{"formula": "InGaZnO₄ quenched into the amorphous state at 270 K ps⁻¹", "case": "O atom (bonded to 1 In and 3 Ga; 3.72 Å from the defect) at interstitial H (charge +1; as a hydroxyl; nearest metals Ga at 2.4 Å, Zn at 2.5 Å, Zn at 2.6 Å, In at 2.9 Å and Zn at 2.9 Å)", "xc": "DFT-r2SCAN", "remark": "such values missed their lab check; a learned potential made the glass; includes a lasting rearrangement of the glass", "quadrupole coupling C_Q of ¹⁷O [MHz]": -2.70, "field-gradient asymmetry η": 0.86}